With GGA-PBEsol, we obtain for trigonal WMnRaO6 in P312, trigonal (under 6 GPa) a highest spin moment of any atom of 2.681 μB. With GGA-PBEsol, we obtain for H4FeO2Br2 in C2/m (spins up-down-up-down) a highest spin moment of any atom of 3.494 μB and an energy relative to the FM-initialized state of 2.985 meV per Fe atom.